Calculations on K3B3O4(OH)4·2H2O (No. 36) with HSE06 yield a calculated least direct gap of 6.55 eV and a calculated band gap with spin-orbit coupling of 6.52 eV. Calculations on Al3Sn(BO3)4 (No. 155) with HSE06 yield a calculated least direct gap of 1.08 eV and a calculated band gap with spin-orbit coupling of 1.06 eV. With r²SCAN+rVV10, we obtain for the lithium yttrium bromide LiYBr4 (No. 10) a calculated least direct gap of 3.38 eV. Calculations on Tl3Al2(PO4)3 (Pnma) with HSE06 yield a calculated least direct gap of 4.67 eV, a calculated band gap with spin-orbit coupling of 4.47 eV and a calculated least direct gap with spin-orbit coupling of 4.47 eV. With r²SCAN, we obtain for Ce6TiSi2S14 (No. 143) a calculated least direct gap of 0.53 eV. Calculations on BaCdB2O5 (No. 5) with HSE06 yield a calculated least direct gap of 4.91 eV and a calculated band gap with spin-orbit coupling of 4.53 eV. Calculations on the rubidium lithium copper hydride Rb2LiCuH4 (No. 70) with HSE06 yield a calculated least direct gap of 3.18 eV and a calculated band gap with spin-orbit coupling of 3.17 eV. Calculations on KPrSiSe4 (No. 4) with HSE06 (remark: 4f levels left out) yield a calculated least direct gap of 3.03 eV. With HSE06, we obtain for the iron vanadium sulfide Fe2VS4 (No. 2) a calculated least direct gap of 0.83 eV. Calculations on C15H15Cl5Cu5N3S3 (No. 8) with HSE06 yield a calculated least direct gap of 2.70 eV and a calculated band gap with spin-orbit coupling of 2.57 eV. With HSE06, we obtain for C15H10ClN3O5 (No. 2) a calculated least direct gap of 2.10 eV and a calculated band gap with spin-orbit coupling of 2.09 eV. Calculations on CuScAs2O7 (C2) with HSE06 yield a calculated least direct gap of 2.36 eV and a calculated band gap with spin-orbit coupling of 2.12 eV.